Simulation summary

When a neutral lanthanum-site vacancy (next to 3 S and 3 Te) in AsLa8S3Te4 [No. 166] (32-atom host supercell) is calculated with r2SCAN meta-GGA, the mean radial displacement of the defect's first coordination shell (positive outward) is 0.048 angstrom and the displacement d_max of the most displaced host atom is 0.143 angstrom.

We ran MS-PBEl on a neutral chromium-site vacancy (next to 8 V) in Cr5V3 [No. 123] (32-atom supercell, Cr-rich conditions) (remark: doubtful: it includes the strain energy of another functional's geometry) and found that its E_f is 2.8 eV.

When the (110) facet of AlO2Rb [No. 122] (11.9 Å thick layer) is calculated with HSE12s, the calculated electronic band gap is 4.6 eV.

We ran optB88-vdW on a neutral phosphorus-site vacancy in Ac2BrH2P [No. 164] (24-atom cell, chemical potentials of the pure elements) (remark: doubtful: it includes the strain energy of another functional's geometry) and found that its E_f is 4.3 eV.

When Ga substituting for Si in Lu2SiO5 [P21/c] (1 in 4) is calculated with r2SCAN+rVV10, the substitution energy E_sub is 5.6 eV.

We ran r2SCAN+SOC on the (010) facet of Ag2CaF8Ge [No. 65] (11.4 Å thick layer) (remark: doubtful: it includes the strain energy of another functional's geometry) and found that its surface energy σ is 0.1 J/m^2.

When the (100) surface of In2AlAs2Sb [I-4m2] (4.3 Å film) is calculated with r2SCAN+SOC, the ionization potential (IP) is 5.0 eV.

When the (100) facet of AsTaTe [No. 71] (5.4 Å thick layer) is calculated with r2SCAN meta-GGA, the work function φ is 4.6 eV.